{"formula": "CSc3Si", "sg": "Pm-3m", "xc": "AM05", "volume [Å³ per atom]": 16.8}